Calculations on a (112̄0)-oriented surface of ordered Zr₀.₅Ti₀.₅N (R3̄m) (4.7 Å thick layer) with DFT-PBE yield a surface energy of 2.65 J/m².

With SevenNet-l3i5+D3(BJ) (machine-learned potential), we obtain for Mg5S4Te (I-4m2) a volume of 24.1 Å³ per atom.

Calculations on the (001) surface of Ir2SbAsS2 (P21) (5.9 Å film) with DFT-PBEsol yield a mean distance to the nearest neighbour of 2.346 Å, a distance between the film's outermost nuclei of 4.597 Å and a shortest distance between two atoms of 2.274 Å.

With HSE06@PBE, we obtain for a (112̄0)-oriented surface of BaMgC₂O₆ (R3̄m) (7.5 Å thick layer) an ionization potential of 7.82 eV.